First-principles data

short-circuited Mo(110)/Hf₀.₅Zr₀.₅O₂(001)/Mo(110) capacitor with a polar Pca2_1 film, N = 8 cation planes, ordered solid solution, bcc Mo coherently strained to the film, abrupt single-domain slab, P measured from cubic Fm-3m fluorite, one monolayer of Nb in place of the top electrode's first plane, polarized toward the top interface
functional: r2SCAN+rVV10
remark: not checked against measurements
ΔSBH_n (top interface, relative to unmodified): -0.31 eV